SrPdSi₃ (I4mm); DFT-r2SCAN; Pd 4d orbital occupancy per atom: 9.3; occupied Pd 4d band center relative to the Fermi level: -4.24 eV; Si 3p orbital occupancy per atom: 2.9; occupied Si 3p band center relative to the Fermi level: -3.64 eV
KAgMoBr₆ (C2/c); r²SCAN+U+rVV10; effective electron mass in the b direction: 3.0 m₀; me* along [101]: 8.7 m₀
Ba₂IrSbN (P4/mmm); r²SCAN+rVV10; imaginary part of the interband dielectric function at 0.5 eV: 25; imaginary part of the interband dielectric function at 0.75 eV: 15; imaginary part of the interband dielectric function at 1 eV: 11; imaginary part of the interband dielectric function at 1.25 eV: 8.4; imaginary part of the interband dielectric function at 1.5 eV: 6.7; imaginary part of the interband dielectric function at 2 eV: 4.3
C₈H₁₂O₃ (P1̄); r²SCAN+rVV10; energy separation between the two highest valence bands: 0.06 eV
CaTa₄O₈ (Cm); DFT-r2SCAN; electronic density of states at the Fermi level N(EF): 0.12 per eV per atom
La₂CoGa (Cmcm); DFT-r2SCAN; calculated energy gap: 0.00 eV
La₃MnO₆ (Cmc2₁); r²SCAN+U; elastic tensor component C11: 175 GPa; elastic tensor component C12: 63.7 GPa; elastic tensor component C13: 81.9 GPa; elastic tensor component C22: 157 GPa; elastic tensor component C23: 64.6 GPa; elastic tensor component C33: 218 GPa
Mn2RuZnN (P4/mmm); DFT-r2SCAN; worst-axis resistivity scaling figure of merit ρ0 × λ: 16.7 ×10⁻¹⁶ Ω m²